DFT results

Calculations on a top In atom (originally bonded to 5 O) carrying 3 OiPr (the surface has 3 H on its O atoms) on bare bixbyite In2O3(111) (1.78 nm² cell) with r2SCAN+rVV10 (remark: a state may be metastable) yield a Bader charge of the In atom of 1.91 e, a Σq_Bader over the ligands of -1.93 e, a distance the In atom is displaced outwards of 1.11 Å, a shortest In–surface bond length of 2.10 Å and a remaining back-bond count of the In atom to the surface of 2.
With r2SCAN+rVV10, we obtain for a top In atom (originally bonded to 6 F) carrying 1 TMEDA (TMEDA = tetramethylethylenediamine) on InF₃(011̄2) surface (A = 1.17 nm² per surface cell) a Bader charge of the In atom of 2.16 e, a Σq_Bader over the ligands of 0.39 e, a distance the In atom is displaced outwards of 0.16 Å, a shortest In–surface bond length of 2.06 Å and a remaining back-bond count of the In atom to the surface of 5.